Simulation summary

- SnSi3Ge4 (P-4m2, tetragonal), neutral Si interstitial (Si_i), 32-atom cell, from the pure elements: PBEsol (remark: doubtful: it includes the strain energy of another functional's geometry) energy of formation 2.81 eV